According to PET-OMat-S (machine-learned potential), MoReGaC (space group No. 164) (using the MoMnGaC cell parameters) has a compression modulus of 273 GPa. At the DFT-HSE06 level, YAl5B2N8 (space group No. 156) shows a calculated E_g^dir of 3.116 eV. According to vdW-DF-cx, TaMoW2Co8 (space group No. 156) (remark: doubtful: the average over energy may be far from the value at the Fermi level itself, and can even change the other way) has an electronic DOS in a window of about ±0.4 eV centered on the Fermi energy of 1.481 states/eV per atom. At the SevenNet-l3i5 (machine-learned potential) level, FeNi (space group Pm-3m) shows an enthalpy of formation of -0.05 eV atom⁻¹. At the DFT-PBEsol level, Ti3NbMn4 (space group No. 69) shows an enthalpy of formation of -0.27 eV atom⁻¹. At the DFT-PBEsol level, AuAl3In2Se8 (space group No. 81) shows an electron effective mass of 0.14 m0. At the PET-MAD-S 1.6 (machine-learned potential) level, YZnIn (space group P-6m2) shows an enthalpy of formation of -0.58 eV atom⁻¹. At the DFT-PBEsol level, Ga2B3N5 (space group Cm) (+1.5% biaxial strain in the (010) plane, other dimensions held) (remark: doubtful) shows a directionally averaged hole effective mass (harmonic mean) of 0.651 m0.